Crystal & Space group & Theory & Result \\
\hline
intermetallic Ti6Be23 & #225 & DFT-r2SCAN & local magnetic moment on Ti 0.32 μ_B \\
lanthanum silver copper fluoride LaAgCu2F8 & #82 & DFT-r2SCAN & local magnetic moment on Ag 0.03 μ_B \\
EuCd2Sb2 & P-3m1 & r²SCAN+rVV10 & local magnetic moment on Eu 6.90 μ_B \\
Mn2VTe4 & C2/m & DFT-r2SCAN & local magnetic moment on Mn 4.22 μ_B; local magnetic moment on V 2.42 μ_B \\
sodium thallium vanadium bromide NaTl2VBr6 & #148 & r²SCAN+U+rVV10 & local magnetic moment on V 1.84 μ_B \\
CaLa2Ni9 & R-3m & DFT-r2SCAN & local magnetic moment on Ca -0.03 μ_B; local magnetic moment on La -0.06 μ_B \\
intermetallic FeNi6Au & #123 & DFT-r2SCAN & local magnetic moment on Fe 3.13 μ_B; local magnetic moment on Au 0.04 μ_B \\
Ba2LaTeO6 & #87 & DFT-r2SCAN & local magnetic moment on Te 0.07 μ_B \\
Li4AlRhO6 & C2 & DFT-r2SCAN & local magnetic moment on Rh 0.90 μ_B \\
CsEuBr3 & Pnma & r²SCAN+rVV10 & local magnetic moment on Eu 6.89 μ_B \\
intermetallic CoNi2Pd & #123 & DFT-r2SCAN & local magnetic moment on Co 2.08 μ_B; local magnetic moment on Ni 0.83 μ_B; local magnetic moment on Pd 0.19 μ_B \\
cerium americium oxide CeAm2O4 & #55 & r²SCAN+U & local magnetic moment on Ce 0.89 μ_B; local magnetic moment on Am 5.70 μ_B \\
Ce4TiO4Te4 & #12 & DFT-r2SCAN & local magnetic moment on Ti 0.25 μ_B \\
cadmium protactinium plutonium oxide CdPaPuO6 & #102 & r²SCAN+U & local magnetic moment on Pu 2.78 μ_B \\
Pd6PtZn2 & P42/mnm & DFT-r2SCAN & local magnetic moment on Pt 0.10 μ_B \\
potassium plutonium oxide KPuO2 & #194 & DFT-r2SCAN & local magnetic moment on Pu 4.40 μ_B; local magnetic moment on O -0.05 μ_B \\